Computed values

Task: estimate the GFN1-xTB (tight binding) result for Cr substituting for Mo in TiMoS4 (P-6m2) (1 in 4) (remark: doubtful: it relaxed to a cell whose proportions differ from the given one's by over 8%).
Answer: density of electronic states g(E) within roughly 0.4 eV on either side of the Fermi level 0.476 states/eV per atom